At the r²SCAN+rVV10 level, the KBr(100)/hexagonal MoTe2(0001) interface shows an interface separation energy of 0.215 J/m^2, a shortest film–substrate distance of 3.73 angstrom and a potential step due to the interface dipole of -0.266 eV.